Compound, Case, Functional, Remark, Quadrupole coupling C_Q of ¹⁷O [MHz]
a-In-Zn-O (cation ratio In:Zn = 1:3), "O atom (bonded to 2 In and 2 Zn; 2.97 Å from the defect) at an O vacancy holding one H (charge +1; as H on metal; the missing O was bonded to 2 In and 2 Zn; nearest metals In at 2.1 Å, Zn at 2.2 Å, In at 2.5 Å, Zn at 2.7 Å and Zn at 2.7 Å)", HSE06 on r2SCAN geometries, such values missed their lab check; a learned potential made the glass, 1.95